First-principles data

- Na2ThSb2 in P-3m1: HISS effective mass of electrons 0.59 m_0